Computed values

hydroxyl-terminated α-Al2O3(0001) (15.3 μ-OH/nm²), band of the bend of OH bonded to two Al and Hf (the lower in wavenumber of 2 such; 2 modes per cell) at the reacting site after the step O-HfCl3* + H2O → O-HfCl2(OH)* + HCl (earlier: HfCl4 binds at O-H and loses Cl as HCl), A_cell = 1.4 nm²
functional: DFT (PBEsol)
remark: such values missed their lab check in r2SCAN+rVV10; the product may have lower forms; less sure, as it couples to atoms that were held
harmonic wavenumber (intensity-weighted mean): 811 cm-1

amorphous SiO2 with 4.1 Si-CH3 per nm², band of the umbrella of CH3 bonded to Si (6 modes per cell), A_cell = 1.5 nm²
functional: rev-vdW-DF2
remark: such values missed their lab check in r2SCAN+rVV10; one small patch, and a learned potential made the glass
harmonic wavenumber (intensity-weighted mean): 1246 cm-1